Formula & Space group & System & Functional & Result \\
\hline
MnLaF$_6$ & P4$_2$/m, No. 84 & - & r²SCAN+U & mean atomic volume 13 Å³/atom \\
NbN$_2$ & C2/m, No. 12 & - & the learned potential PET-MAD, at its own relaxed structure and not DFT's & V$_0$ (MLIP-relaxed structure) 16.05 Å³/atom; MLIP formation energy (MLIP-relaxed structures) -0.764 eV per atom; ΔE$_{MLIP}$ vs. competing phases (all phases MLIP-relaxed) 201 meV per atom \\
Hf3CN & R3m & (01-15) surface & r2SCAN meta-GGA & surface formation energy 1.8 J/m2 \\
Pt$_3$CaP$_2$F$_2$ & C2/m, No. 12 & - & r2SCAN meta-GGA & ρ 9.73 g/cm^3; energy relative to competing phases 101 meV per atom; cohesive energy 5.29 eV per atom; DOS at the Fermi level 0.21 per eV per atom \\
Ru$_2$Sr$_7$O$_{12}$ & R32, No. 155 & u: 7.7, double counting: following, bands: pbesol, kelvin: 600 & PBEsol+DMFT at 600 K with U = 7.7 eV & spectral weight on magnetic ions normalised to the total at the poorer edge of the DMFT energy gap, assigned 0 if there is no gap or a broad band sets it 47 % \\
MnGe & P4/mmm, No. 123 & - & r2SCAN meta-GGA & formation enthalpy 0.0 eV per atom \\
Gd2Ni2O5 & P21/m & - & r²SCAN+U & magnetic moment 0.0 Bohr magnetons per atom \\
Al$_4$Pt$_6$PdY & I4/mmm, No. 139 & - & r2SCAN meta-GGA & formation enthalpy -1.1 eV per atom \\
CaTlF$_5$ & C2/c, No. 15 & - & HSE06 hybrid DFT & calculated direct band gap 5.44 eV \\
CrMo$_4$TiZr$_2$N$_3$ & P4/mmm, No. 123 & - & DFT (PBEsol) & ρ 8.40 g/cm^3; energy relative to competing phases 79 meV per atom; DOS at the Fermi level 0.49 per eV per atom \\
Fe8CoRuRh6 & Pm-3m & - & r2SCAN meta-GGA & K$_0$ 213 GPa \\
Tc3Sn & Pmmn & no spin & r2SCAN meta-GGA & ρ 10.94 g/cm^3; cohesive energy 5.37 eV per atom; DOS at the Fermi level 0.761 per eV per atom \\
Ni2HfO4 & P1 & - & r²SCAN+U & calculated VBM–CBM gap 3.4 eV \\
BeCN$_2$ & Cc, No. 9 & - & r2SCAN meta-GGA & ρ 2.80 g/cm^3; energy relative to competing phases 104 meV per atom; cohesive energy 5.74 eV per atom \\
Pt$_3$Ir$_3$Zr$_2$(111) slab & Pmmm, No. 47 & - & DFT (PBEsol) & WF 4.6 eV \\
Ti$_5$K$_2$Se$_8$ & P2/m, No. 10 & - & r2SCAN meta-GGA & formation enthalpy -1.4 eV per atom \\